ordered Sn$_{0.5}$Ge$_{0.5}$O$_2$ (space group Cmmm), +3% uniaxial strain along [001], other dimensions held
functional: GGA-PBEsol
mean nearest-neighbour (NN) spacing: 1.952 angstrom
minimum first-shell coordination distance d$_{min}$ of Sn: 2.060 angstrom
longest center-to-vertex distance in the Sn coordination polyhedron: 2.079 angstrom

ScCd (space group Pm-3m), on the lattice of ScAg
functional: GGA-PBEsol
mean nearest-neighbour (NN) spacing: 2.928 angstrom
average Cd-site bond length (8 nearest neighbors): 2.928 angstrom